First-principles data

Formula & Space group & System & Functional & Remark & Result & measured \\
\hline
SrCaRuH6 & F-43m & - & DFT-r2SCAN & doubtful & harmonic mean of the directional hole effective masses 9.036 m_0 & - \\
Ta4FeRh & P4/mcc & (101)-oriented surface, t_film = 7.8 Å & DFT-HSE06 & doubtful: it includes the strain energy of another functional's geometry & surface formation energy 2.75 J m-2 & - \\
Sn3Ge3Si2 & Pm & Tl incorporated on the Sn sublattice (next to 2 Ge, 1 Si and 1 Sn), 1/12 substitution & BLYP & doubtful: it includes the strain energy of another functional's geometry & substitution energy E_sub 0.94 eV & - \\
SnSi3As4S4 & P1 & - & HSE06+D3 & - & calculated band gap 1.92 eV & - \\
G-phase Ti6Co7Al16 & - & Mn incorporated on the Co sublattice (site 1 of 2), 1/7 substitution & rMS-RPBEl & doubtful: it includes the strain energy of another functional's geometry & substitution energy E_sub 1.47 eV & - \\
ScTaGa & P4/nmm & Si incorporated on the Ga sublattice, 1/8 substitution & DFT-PBEsol & - & substitution energy E_sub -0.71 eV & - \\
Nb4VGa3 & I4/mcm & (100)-oriented surface, t_film = 10.1 Å & DFT-HSE06 & - & N(E) within ~0.2 eV of E_F 0.586 states/eV per atom & - \\
CaLa2Pt2 & P4/mbm & (100) surface, 7.9 Å film & DFT-PBEsol & - & calculated band gap 0.00 eV & - \\
Gd2SCl4 & C2/c & neutral Cl antisite on the S site, 28-atom host supercell, chemical potentials taken from the elemental phases & DFT-PBEsol & - & E_form -0.38 eV & - \\
TcP3 & Pnma & (010)-oriented surface, t_film = 7.7 Å & DFT-HSE06 & - & calculated band gap 0.00 eV & - \\
U2Co2In & P4/mbm & - & DFT-PBEsol & - & volume per atom 17.3 Å3/atom & - \\
GeS2 & I-42d & - & GW (G₀W₀@HSE06) & - & calculated largest energy gap near the Fermi level 4.359 eV; calculated HOMO-LUMO gap 4.359 eV & GeS2 (phase not stated): band gap 3.4 eV \\